RPBE run on Co(0001) with adsorbed NH and no other surface species or termination layer, molecular adsorbate, areal density 1.19 nm⁻² finished: shortest N(adsorbate)-Co(surface) bond length = 1.88 Å
rev-vdW-DF2 run on nitrogen adatom on the (110) face of CoAl with both aluminum and cobalt in the terminating layer finished: shortest adsorbate-to-substrate N–Co bond distance = 1.76 Å, shortest adsorbate-to-substrate N–Al bond distance = 2.02 Å
rev-vdW-DF2 run on SiN(C(CH3)(NCH(CH3)2))(CH(CH3)2) adsorbed on Co/Si-terminated CoSi(100) finished: shortest adsorbate-to-substrate N–Co bond distance = 2.05 Å, shortest Si_ads–Si_surf distance = 2.29 Å, shortest adsorbate-to-substrate Si–Co bond distance = 2.39 Å, longest carbon-carbon bond length in the adsorbate = 1.53 Å, longest carbon-nitrogen bond length in the adsorbate = 1.50 Å, d(N–Si) in the adsorbate = 1.77 Å
vdW-DF2 run on benzotriazole adsorbed on bare CoSi2(111), ending in a Si-Co-Si trilayer, coverage 0.91 per nm², intact finished: shortest N(adsorbate)-Co(surface) bond length = 1.95 Å